Simulation summary

Li₂Mg₂MnFeP₄O₁₆ (P1)
functional: r2SCAN+U
average Bader volume of Li: 3.2 Å³
average Bader volume of Mg: 4.7 Å³
average Bader volume of Mn: 8.5 Å³
average Bader volume of Fe: 8.1 Å³
average Bader volume of P: 2.7 Å³
average Bader volume of O: 14.8 Å³

W₅Nb₂Ta₄ (P-1)
functional: DFT (r2SCAN)
average Bader volume of Ta: 16.0 Å³
average Bader volume of Nb: 15.0 Å³
average Bader volume of W: 18.4 Å³

Pd₂GeSb (Pmc2₁)
functional: DFT (r2SCAN)
average Bader volume of Pd: 18.0 Å³
average Bader volume of Ge: 17.2 Å³
average Bader volume of Sb: 20.9 Å³

Hf3Mn2Co7 (R-3m)
functional: DFT (r2SCAN)
average Bader volume of Hf: 14.0 Å³
average Bader volume of Mn: 12.6 Å³
average Bader volume of Co: 13.6 Å³

RhSr₂Si (Amm2)
functional: DFT (r2SCAN)
average Bader volume of Sr: 22.1 Å³
average Bader volume of Rh: 36.5 Å³
average Bader volume of Si: 30.7 Å³

InAuCu (Imma)
functional: DFT (r2SCAN)
average Bader volume of Cu: 13.0 Å³
average Bader volume of Au: 20.3 Å³
average Bader volume of In: 18.8 Å³

ordered Mn₃Fe₃Ge₀.₅Si₁.₅ (R-3m)
functional: DFT (r2SCAN)
average Bader volume of Mn: 10.3 Å³
average Bader volume of Fe: 11.3 Å³
average Bader volume of Ge: 13.7 Å³
average Bader volume of Si: 12.6 Å³

Ni₆CrNb (Pmm2)
functional: DFT (r2SCAN)
average Bader volume of Nb: 12.2 Å³
average Bader volume of Cr: 9.9 Å³
average Bader volume of Ni: 11.7 Å³

AgHoS₂ (P4₁2₁2)
functional: DFT (r2SCAN)
average Bader volume of Ag: 20.8 Å³
average Bader volume of Ho: 15.2 Å³
average Bader volume of S: 26.7 Å³

NbRh5Si (P4/mmm)
functional: DFT (r2SCAN)
average Bader volume of Nb: 12.0 Å³
average Bader volume of Rh: 16.0 Å³
average Bader volume of Si: 9.3 Å³

La₄BaSe₆ (Cmcm)
functional: r2SCAN+rVV10
average Bader volume of Ba: 27.6 Å³
average Bader volume of La: 23.0 Å³
average Bader volume of Se: 36.3 Å³

Bi₃SnZnLa₂ (P-4m2)
functional: r2SCAN+rVV10
average Bader volume of La: 24.0 Å³
average Bader volume of Zn: 18.2 Å³
average Bader volume of Sn: 31.6 Å³
average Bader volume of Bi: 37.0 Å³

ordered Ba₀.₅Sr₀.₅Ag₅ (Pmmm)
functional: DFT (r2SCAN)
average Bader volume of Ba: 27.0 Å³
average Bader volume of Sr: 20.3 Å³
average Bader volume of Ag: 21.8 Å³

BaFeSi4O10 (P21212)
functional: r2SCAN+U
average Bader volume of Ba: 24.7 Å³
average Bader volume of Fe: 15.0 Å³
average Bader volume of Si: 2.7 Å³
average Bader volume of O: 17.4 Å³

HfGaTe (P4/nmm)
functional: DFT (r2SCAN)
average Bader volume of Ga: 20.0 Å³
average Bader volume of Hf: 15.2 Å³
average Bader volume of Te: 29.1 Å³

AlLaO₃ (C2/c)
functional: DFT (r2SCAN)
average Bader volume of La: 18.6 Å³
average Bader volume of Al: 3.6 Å³
average Bader volume of O: 16.7 Å³

CaY3S4 (I4/mmm)
functional: DFT (r2SCAN)
average Bader volume of Ca: 12.6 Å³
average Bader volume of Y: 15.5 Å³
average Bader volume of S: 28.0 Å³

KNaGeF6 (Pnma)
functional: DFT (r2SCAN)
average Bader volume of K: 19.1 Å³
average Bader volume of Na: 8.8 Å³
average Bader volume of Ge: 5.4 Å³
average Bader volume of F: 15.5 Å³

Ga₄Cu₃PdCa₂ (P-4m2)
functional: DFT (r2SCAN)
average Bader volume of Ca: 13.8 Å³
average Bader volume of Pd: 21.8 Å³
average Bader volume of Cu: 17.8 Å³
average Bader volume of Ga: 18.6 Å³

Cs2Zn3SiAs4 (C222)
functional: r2SCAN+rVV10
average Bader volume of Cs: 34.9 Å³
average Bader volume of Zn: 14.8 Å³
average Bader volume of Si: 13.7 Å³
average Bader volume of As: 30.9 Å³

IrRb₂Br₂F₄ (I4/mmm)
functional: DFT (r2SCAN)
average Bader volume of Rb: 28.1 Å³
average Bader volume of Ir: 13.2 Å³
average Bader volume of Br: 34.5 Å³
average Bader volume of F: 16.4 Å³

La5Se7 (C2/m)
functional: r2SCAN+rVV10
average Bader volume of La: 22.5 Å³
average Bader volume of Se: 35.3 Å³

Al₄Au₃RhY₂ (P-4m2)
functional: DFT (r2SCAN)
average Bader volume of Y: 16.1 Å³
average Bader volume of Rh: 25.5 Å³
average Bader volume of Au: 32.9 Å³
average Bader volume of Al: 8.1 Å³

NbTlH₂Cl₈ (P-1)
functional: r2SCAN+rVV10
average Bader volume of Tl: 30.0 Å³
average Bader volume of Nb: 10.7 Å³
average Bader volume of H: 3.7 Å³
average Bader volume of Cl: 29.7 Å³

MoAgO₃F (P2₁/m)
functional: DFT (r2SCAN)
average Bader volume of Ag: 17.2 Å³
average Bader volume of Mo: 9.3 Å³
average Bader volume of O: 14.7 Å³
average Bader volume of F: 13.1 Å³

SnGa₂LiBr₅ (Cmc2₁)
functional: r2SCAN+rVV10
average Bader volume of Li: 3.7 Å³
average Bader volume of Ga: 24.3 Å³
average Bader volume of Sn: 24.8 Å³
average Bader volume of Br: 35.6 Å³

Cr₂CuO₅ (C2/c)
functional: r2SCAN+U
average Bader volume of Cu: 10.3 Å³
average Bader volume of Cr: 6.9 Å³
average Bader volume of O: 11.0 Å³

ZnY₂S (Cmcm)
functional: DFT (r2SCAN)
average Bader volume of Y: 17.0 Å³
average Bader volume of Zn: 27.6 Å³
average Bader volume of S: 27.8 Å³

CaPtInSn (C2/m)
functional: DFT (r2SCAN)
average Bader volume of Ca: 14.2 Å³
average Bader volume of Pt: 27.4 Å³
average Bader volume of In: 24.2 Å³
average Bader volume of Sn: 24.7 Å³

ZnPdNiTi (I-4m2)
functional: DFT (r2SCAN)
average Bader volume of Ti: 9.7 Å³
average Bader volume of Ni: 13.7 Å³
average Bader volume of Pd: 17.8 Å³
average Bader volume of Zn: 12.5 Å³

ordered Cs₀.₅Li₀.₅InCl₄ (R-3)
functional: r2SCAN+rVV10
average Bader volume of Cs: 37.6 Å³
average Bader volume of Li: 3.7 Å³
average Bader volume of In: 17.1 Å³
average Bader volume of Cl: 31.6 Å³

rhombohedral Ir₃Te₈
functional: r2SCAN+rVV10
average Bader volume of Ir: 20.2 Å³
average Bader volume of Te: 26.1 Å³